DFT results

Formula; Space group; System; Functional; Quadrupole coupling constant CQ(²⁷Al) [MHz]; Site spin magnetisation (Voronoi-cell integration) [electrons]
α-Al2O3; R-3c; Hg on Al's site, charge +1, spin 1, about C3 symmetry, nucleus: Al with 6 O at 1.82 to 1.97 Å, 2.9 Å from the atom with the most spin, mean of 3 alike; DD-PBE0 on HSE06 geometries; -3.02; -0.005